Calculated properties

Ta5Sb4 in I4/m, no. 87 was studied in PBE, where its bulk modulus equals 107 GPa.